First-principles data

Compound & Symmetry & Theory & Result \\
\hline
orthorhombic Fe1 Mn2 & Cmcm & r2SCAN meta-GGA & electric field gradient V$_{zz}$ at Fe -2.96 ×10²¹ V/m²; asymmetry parameter η of the Fe EFG tensor 0.05 \\
orthorhombic Hf2 Ni4 Si4 Ti1 & Immm & r2SCAN meta-GGA & 5d-projected electron count per Hf site in the occupied bands 3.2; occupied Hf 5d band center relative to the Fermi level -3.37 eV; 3d-projected electron count per Ti site in the occupied bands 3.0; occupied Ti 3d band center relative to the Fermi level -2.02 eV; 3d-projected electron count per Ni site in the occupied bands 8.9; occupied Ni 3d band center relative to the Fermi level -2.68 eV \\